Simulation summary

crystal & case & method & remark & nuclear quadrupole coupling constant C_Q of ⁷¹Ga [MHz] & asymmetry parameter η of the electric field gradient tensor \\
\hline
a-InGaZnO$_{4}$ & Ga atom (neighbours O at 1.80, 1.86 and 1.87 Å; H at 1.60 Å; nearest metal In at 2.95 Å; 1.6 Å from the defect) at interstitial H (charge -1; as H on metal; nearest metals Ga at 1.6 Å, Zn at 1.8 Å, Zn at 2.9 Å, Zn at 3.2 Å and Zn at 3.3 Å) & LAK on r2SCAN geometries & such values missed their lab check; a learned potential made the glass; the structure isn't a minimum in HSE06; usually not the lowest form at this charge & 12.1 & 0.11 \\